elemental ruthenium (P63/mmc), Re solute atom at an Ru lattice site, coherent TB on (10-12),
functional: PBEsol on r2SCAN geometries
remark: not checked against measurements
E_seg at the tighter in-plane site of the fault, negative for binding: 0.010 eV

gold (Fm-3m), lanthanum on the gold sublattice at the γus configuration for (111) slip by 1/6[11-2]
functional: RPBE on r2SCAN geometries
remark: not checked against measurements
ΔE_seg (site adjacent to the fault plane, nearest position, negative = segregation favored): -0.215 eV

metallic silver (Fm-3m), Ta solute atom at an Ag lattice site, coherent TB on (111),
functional: RPBE on r2SCAN geometries
remark: not checked against measurements
ΔE_seg (site adjacent to the fault plane, nearest position, negative = segregation favored): 0.049 eV
E_seg at the most stable site near the fault, negative for binding: 0.006 eV

gallium mononitride (P63mc), Ge_Ga at the (0001) extrinsic stacking fault, charge +1
functional: PBEsol on r2SCAN geometries
remark: not checked against measurements
dopant segregation energy at the site closest to the fault plane, taken from the side of the polar fault with the lower dopant energy, negative values meaning segregation is favored: 0.103 eV
dopant segregation energy at the most favorable site near the fault, taken from the side of the polar fault with the lower dopant energy, negative values meaning segregation is favored: 0.020 eV

copper (Fm-3m), Te_Cu at the (111) intrinsic stacking fault
functional: r²SCAN
remark: not checked against measurements
ΔE_seg (site adjacent to the fault plane, nearest position, negative = segregation favored): -0.162 eV

carbon (Fd-3m), Bi solute atom at an C lattice site, coherent TB on (111),, charge 0, with its carrier, as in a heavily doped crystal
functional: PBEsol on r2SCAN geometries
remark: not checked against measurements
ΔE_seg (site adjacent to the fault plane, nearest position, negative = segregation favored): -0.481 eV
E_seg at the most stable site near the fault, negative for binding: -0.578 eV

zinc telluride (F-43m), I solute atom at an Te lattice site, coherent TB on (111),, a rotation twin, charge +1
functional: HSE06 on r2SCAN geometries
remark: not checked against measurements
dopant segregation energy at the site closest to the fault plane, taken from the side of the polar fault with the lower dopant energy, negative values meaning segregation is favored: -0.009 eV

nickel monoaluminide (Pm-3m), Ni substituting for Al at the (112) antiphase boundary, with a shift of 1/2[11-1]
functional: r²SCAN
remark: not checked against measurements
ΔE_seg (site adjacent to the fault plane, nearest position, negative = segregation favored): -0.598 eV

AlN (P63mc), Te on N's site at the I2 stacking fault on (0001), charge +1
functional: HSE06 on r2SCAN geometries
remark: not checked against measurements
dopant segregation energy at the site closest to the fault plane, taken from the side of the polar fault with the lower dopant energy, negative values meaning segregation is favored: -0.171 eV

indium monoarsenide (F-43m), Bi solute atom at an As lattice site, coherent TB on (111),, a rotation twin, charge 0
functional: HSE06 on r2SCAN geometries
remark: not checked against measurements
ΔE_seg (site adjacent to the fault plane, nearest position, negative = segregation favored): -0.007 eV

carborundum (F-43m), C substituting for Si at the (110) antiphase boundary, after sliding sideways from the ideal structure, charge 0
functional: PBEsol on r2SCAN geometries
remark: not checked against measurements; the reference site may not be converged
ΔE_seg (site adjacent to the fault plane, nearest position, negative = segregation favored): -1.584 eV

rhodium aluminide (Pm-3m), Pd substituting for Rh at the (110) antiphase boundary, with a shift of 1/2[1-11], after sliding sideways from the ideal structure
functional: RPBE on r2SCAN geometries
remark: not checked against measurements
ΔE_seg (site adjacent to the fault plane, nearest position, negative = segregation favored): -0.623 eV